DFT results

Calculations on a free-standing (001) slab of monoclinic (P21/c) HfO₂ with 6 cation layers (2×1 surface cell, unpassivated surfaces, 1 Ta_Hf and 1 N_O co-doping per 53 Å² supercell, dopants in the first (outermost) cation layer) with r²SCAN+rVV10 (remark: this method missed its lab check) yield an E_seg, energy with the dopant at the segregated site minus that with it at the film center of -0.651 eV per Ta.